DFT results

the aqueous reaction CH3C(O)OOH + SiH(SiH3)3 → CH3COOH + Si(OH)(SiH3)3, undissociated molecules at 1 mol/L in pure water, no explicit solvent; PBE0-D3(BJ)/SMD//B3LYP-D4 (remark: checked against only a few measurements); reaction Gibbs energy Δ_rG at 25 °C: -386.7 kJ/mol
the aqueous reaction HCl + Sn(OH)3(NHSn(OH)3) → Sn(OH)3(NH2) + SnCl(OH)3, undissociated molecules at 1 mol/L in pure water, no explicit solvent; LC-ωPBE-D3(BJ)/SMD//B3LYP-D4 (remark: checked against only a few measurements); reaction Gibbs energy Δ_rG at 25 °C: -67.2 kJ/mol
aqueous-phase reaction between H2O and Ti(OH)3(OTiF3) forming TiF3(OH) and Ti(OH)4, undissociated species, c = 1 mol/L, pure H2O as implicit solvent only; ωB97M-V/C-PCM//B3LYP-D4 (remark: checked against only a few measurements); reaction Gibbs energy Δ_rG at 25 °C: 13.5 kJ/mol
aqueous reaction Si(OH)3(CH=CH2) + H2O → CH2(=CH2) + Si(OH)4, undissociated species, c = 1 mol/L, pure H2O as implicit solvent only; r²SCAN-D4/SMD//B3LYP-D4 (remark: checked against only a few measurements); reaction Gibbs energy Δ_rG at 25 °C: -105.8 kJ/mol
the aqueous reaction H3PO4 + Si(OH)2(NHSiH3)(OP(O)(OH)2) → SiH3(NH2) + Si(OH)2(OP(O)(OH)2)2, undissociated molecules at 1 mol/L in pure water, no explicit solvent; ωB97M-V/C-PCM//B3LYP-D4 (remark: checked against only a few measurements); reaction Gibbs energy Δ_rG at 25 °C: -52.1 kJ/mol
formation of P(O)(OH)2(OGe(OH)2(SiH3)) and SiH4 from H3PO4 and Ge(OH)2(SiH3)2 in water, undissociated species, c = 1 mol/L, pure H2O as implicit solvent only; DLPNO-CCSD(T)/CBS//B3LYP-D4 plus ωB97M-V/SMD solvation (remark: checked against only a few measurements); reaction Gibbs energy Δ_rG at 25 °C: -46.5 kJ/mol
aq. reaction forming Al(OH)3(H2O) plus Hf(OH)4 from H2O plus Hf(OH)3(OAl(OH)2(H2O)), undissociated species, c = 1 mol/L, pure H2O as implicit solvent only; PBE0-D3(BJ)/SMD//B3LYP-D4 (remark: checked against only a few measurements); reaction Gibbs energy Δ_rG at 25 °C: 16.4 kJ/mol
the aqueous reaction H3PO4 + Ge(OH)3(OGeF2(OH)) → P(O)(OH)2(OGeF2(OH)) + Ge(OH)4, undissociated molecules at 1 mol/L in pure water, no explicit solvent; ωB97M-V/SMD//B3LYP-D4 (remark: checked against only a few measurements); reaction Gibbs energy Δ_rG at 25 °C: 14.5 kJ/mol; electronic reaction energy ΔE: 15.8 kJ/mol
aq. reaction forming Ti(OH)3(NH2) plus Ti(OH)4 from NH3 plus Ti(OH)3(OTi(OH)3), undissociated species, c = 1 mol/L, pure H2O as implicit solvent only; ωB97M-V/C-PCM//B3LYP-D4 (remark: checked against only a few measurements); reaction Gibbs energy Δ_rG at 25 °C: 36.4 kJ/mol
transformation of Si(OH)3(OSi(OH)3) into Si(OH)3(OC(O)(CH3)) by aqueous CH3COOH with release of Si(OH)4, undissociated species, c = 1 mol/L, pure H2O as implicit solvent only; r²SCAN-D4/SMD//B3LYP-D4 (remark: checked against only a few measurements); reaction Gibbs energy Δ_rG at 25 °C: 23.9 kJ/mol
the aqueous reaction HF + SiH(GeH3)(SiH3)2 → SiHF(GeH3)(SiH3) + SiH4, undissociated molecules at 1 mol/L in pure water, no explicit solvent; LC-ωPBE-D3(BJ)/SMD//B3LYP-D4 (remark: checked against only a few measurements; the continuum hydrates HF too weakly); reaction Gibbs energy Δ_rG at 25 °C: -78.1 kJ/mol
aqueous-phase conversion of B(OH)2(OB(OH)2) and H3PO4 into P(O)(OH)2(OB(OH)2) and B(OH)3, undissociated species, c = 1 mol/L, pure H2O as implicit solvent only; ωB97M-V/SMD//B3LYP-D4 (remark: checked against only a few measurements); reaction Gibbs energy Δ_rG at 25 °C: -1.3 kJ/mol; electronic reaction energy ΔE: -3.0 kJ/mol